First-principles data

ScPd4Al3 (R-3m) was studied in DFT-r2SCAN, where its single-crystal elastic constant C11 equals 231 GPa, its single-crystal elastic constant C12 equals 123 GPa, its single-crystal elastic constant C13 equals 111 GPa, its single-crystal elastic constant C33 equals 200 GPa, its single-crystal elastic constant C44 equals 44.5 GPa and its single-crystal elastic constant C14 equals -23.3 GPa.
Within r2SCAN+rVV10, MgCdSe2 (Pc) is found to have a single-crystal elastic constant C44 of 19.4 GPa, a single-crystal elastic constant C55 of 11.1 GPa, a single-crystal elastic constant C66 of 12.4 GPa, a single-crystal elastic constant C15 of 1.0 GPa, a single-crystal elastic constant C25 of 3.5 GPa and a single-crystal elastic constant C35 of 2.5 GPa.